Q: What does r²SCAN give for orthorhombic YRuSi (Pnma)?
A: The V/N is 17.9 A^3/atom.

Q: What does PBE give for cubic CeIr3 (Pm-3m)?
A: The E_f is -0.52 eV per atom.

Task: estimate the VASP (mBJ) result for GaIn3As3P (strain: −2%).
Answer: log10 of the direct electron Auger coefficient Cn -29.62 cm⁶/s, log10 of the direct hole Auger coefficient Cp -28.65 cm⁶/s and height of the lowest X or L valley 0.389 eV

Task: estimate the r2SCAN+rVV10 result for trigonal ThSnI6 (P-31c).
Answer: V/N 43.4 A^3/atom

Q: What does PBE give for trigonal NaCu4S4 (P-3m1)?
A: The net spin moment is 0.00 μ_B/atom.

Q: What does r²SCAN give for PbFCl-type CaBrF (P4/nmm)?
A: The crystal density is 3.71 g cm⁻³, the formation energy with respect to competing phases is -24 meV/atom and the E_coh is 4.73 eV per atom.

Task: estimate the DFT code (PBE) result for the MoC metal gate on 1.8 nm of HfO2 over 0.7 nm of SiO2 with 1 aluminum atom(s) in the capping plane and with 3 oxygen-plane and 4 contact-plane sites vacant.
Answer: Vth 0.693 V, log₁₀ of the leakage current density through the gate stack -6.44 A/cm², channel charge Qch/q 0.414 10¹²/cm², metal gate EWF 4.90 eV and interfacial work of separation 7.35 J/m²

Q: What does r²SCAN give for CsCl-type NiBe?
A: The E_surf for the lowest-energy termination of the most easily formed face is 2.53 J/m² and the work function of the most stable termination of the lowest-energy surface is 5.21 eV.

Q: What does r²SCAN give for orthorhombic Cu2ZnSiS4 (Pnma)?
A: The E_f is -0.65 eV per atom.

Q: What does PBE give for the (11-20) surface of La2Tl (P63/mmc)?
A: The electron work function is 3.26 eV.

Q: What does r²SCAN give for hexagonal SmPd2Au3 (P6/mmm) (remark: 4f levels left out)?
A: The computed band-gap energy is 0.00 eV.

Task: estimate the RPBE result for the (01-11) surface of Ni2Ga2Ge (P-3m1) (remark: on (01−11), C next to Ni, H to Ga and Ni).
Answer: DFT-RPBE energy of side-by-side CH4 dissociation products 1.63 eV

Task: estimate the r²SCAN result for cubic Co4P6N12S (I-43m).
Answer: crystal density 3.78 g cm⁻³, formation energy with respect to competing phases -139 meV/atom and E_coh 4.83 eV per atom

Task: estimate the DFT code (PBEsol) result for In2O3: In2O3 with 3 O and 1 H added, in charge state −1, structure 84f09c.
Answer: E − E_start -0.44 eV

Q: What does HSE06 give for tetragonal Zn2ThGe4O12 (P4/nbm)?
A: The V/N is 12.4 A^3/atom.

Q: What does VASP (PBEsol) give for CdTe, doped with 10^19.3 cm⁻³ Li, grown at 1000 °C with anion share 0.9?
A: The log₁₀(p/cm⁻³) is 19.31, the acceptor ionization energy is 0.0498 eV, the log10 dopant solubility [cm^-3] is 21.42 and the supersaturation Δμ is -0.518 eV.

Q: What does r²SCAN give for a (110) slab of cubic antiperovskite Ca3GeO (Pm-3m)?
A: The surface energy σ is 0.85 J/m².

Task: estimate the r2SCAN+rVV10 result for YGaHf2Se6 (P-31m).
Answer: V/N 26.4 A^3/atom

Q: What does r2SCAN+rVV10 give for the (-111) surface of Cs2SnO2 (P-1)?
A: The surface energy σ is 0.31 J/m².

Q: What does r²SCAN give for monoclinic WON (P2_1/c)?
A: The E_f is -1.28 eV per atom.

Task: estimate the r²SCAN result for a (0001) slab of rhombohedral Cs2Pd3Hg4Pb (R-3m).
Answer: electron work function 1.05 eV

Task: estimate the learned potential, on a structure that it relaxed and DFT didn't result for a (001) slab of tetragonal ZrCuSiAs (P4/nmm).
Answer: hydrogen adatom adsorption energy Ead predicted by an ML potential on its own relaxed structure -0.52 eV, E_ads(CH3) from MLIP relaxation 0.16 eV and MLP-predicted Ead of H minus that of CH3 on the MLP-relaxed structure -0.68 eV

Q: What does r²SCAN give for monoclinic HfTa2BeB5 (C2)?
A: The net spin moment is 0.00 μ_B/atom.

Q: What does r²SCAN give for a (111) slab of C15 SrIr2 (another termination)?
A: The surface energy σ is 1.35 J/m².

Q: What does r²SCAN give for a neutral O-site vacancy (V_O) in rhombohedral SrLaCu2O6 (R32)?
A: The change in net magnetic moment per vacancy is 0.00 Bohr magnetons.

Task: estimate the r²SCAN result for tetragonal Au2Hg2Pb (I4/mmm).
Answer: E_f 0.03 eV per atom

Q: What does our DFT code (r2SCAN) give for ZnTe with As impurities at 10^17.8 cm⁻³, grown at 1000 °C under conditions corresponding to 0.2 on a scale from anion-poor (0) to anion-rich (1)?
A: The log₁₀(p/cm⁻³) is 18.15, the log10 of the number of compensating elementary charges per cm³ is 12.96 and the supersaturation Δμ is -1.30 eV.

Q: What does r2SCAN+rVV10 give for a (001) slab of triclinic Li3TcO5 (P1)?
A: The surface energy σ is 0.33 J/m².

Task: estimate the PBE result for hexagonal BaCu (P6_3/mmc).
Answer: crystal density 4.63 g cm⁻³, E_coh 2.79 eV per atom and D(EF) 0.53 per eV per atom

Task: estimate the r²SCAN result for tetragonal Pt3Ge (I4/mcm).
Answer: V/N 15.3 A^3/atom

Task: estimate the optB86b-vdW result for Nb2Se (P4/nmm).
Answer: energy cost of exfoliation per unit area (ΔE_exf) 34.1 meV/Å^2

Q: What does r²SCAN give for Ti2GaC MAX phase (P63/mmc)?
A: The computed band-gap energy is 0.00 eV.